When HgBr₂ (mercury dibromide) (P3m1, no. 156) (on the lattice of CdBr2) is calculated with rVV10, the lowest optical phonon at the zone centre (negative if imaginary) is 13.79 cm⁻¹.

We ran PBEsol on Ga3AlN3P (R3m) and found that its lowest optical phonon at the zone centre (negative if imaginary) is 149.2 cm⁻¹, its mean lattice thermal conductivity at 300 K is 43.92 W/(m K), its lattice thermal conductivity across the c axis at 300 K is 43.37 W/(m K), its lattice thermal conductivity along the c axis at 300 K is 45.03 W/(m K) and its mean lattice thermal conductivity at 300 K with a single isotope of each element is 45.42 W/(m K).

When CO₂ (carbon dioxide) (Pnma, no. 62) (at 3 GPa) is calculated with rVV10, the lowest optical phonon at the zone centre (negative if imaginary) is 60.85 cm⁻¹.

When W₂B (tungsten hemiboride) (I4/mcm, no. 140) (+1.5% uniaxial strain along [100]) is calculated with HSE06, the lowest optical phonon at the zone centre (negative if imaginary) is -82.28 cm⁻¹.